compound, symmetry, system, functional, frequency of the lowest Γ-point optical mode (negative values denote imaginary frequencies) [cm⁻¹]
SnCuSb2, Cmmm, -, r²SCAN, 64.85
ordered In0.5Al1.5NP, P3m1, same cell size and shape as GaAl3N2P2, PBEsol, 54.38
InGa3Te2Se2, R3m, -, HSE06+D3(BJ), 23.76
15R-silicon carbide, R3m, +0.8% [11-20] uniaxial strain, SevenNet-l3i5 (machine-learned potential), 141.0